a free-standing (100) film of 8 cation layers cut from polar orthorhombic (Pca21) ZrO2, polar axis c, bare
functional: r2SCAN+rVV10
remark: this method missed its lab check
(d_1,2 − d_bulk)/d_bulk for cation planes numbered from the surface (mean over both sides of the slab): 1.3 %
(d_2,3 − d_bulk)/d_bulk for cation planes numbered from the surface (mean over both sides of the slab): 0.8 %
(d_3,4 − d_bulk)/d_bulk for cation planes numbered from the surface (mean over both sides of the slab): 0.4 %
(d_4,5 − d_bulk)/d_bulk for cation planes numbered from the surface (mean over both sides of the slab): 0.3 %

isolated slab with 8 metal-atom layers built from bulk ferroelectric Pca21 Hf0.5Zr0.5O2 in the (011) orientation, polar axis c, Hf and Zr in alternate planes, with 1 × (O replaced by N on the positive face and H⁺ added on the negative face) per 37 Å² cell
functional: r2SCAN+rVV10
remark: not checked against measurements
interlayer relaxation between cation layers 1 and 2 relative to the bulk (numbered from the positive polar surface): -27.8 %
interlayer relaxation between cation layers 2 and 3 relative to the bulk (numbered from the positive polar surface): 11.9 %
interlayer relaxation between cation layers 3 and 4 relative to the bulk (numbered from the positive polar surface): -3.4 %
interlayer relaxation between cation layers 4 and 5 relative to the bulk (numbered from the positive polar surface): 2.8 %
interlayer relaxation between cation layers 5 and 6 relative to the bulk (numbered from the positive polar surface): -2.3 %
interlayer relaxation between cation layers 6 and 7 relative to the bulk (numbered from the positive polar surface): 4.6 %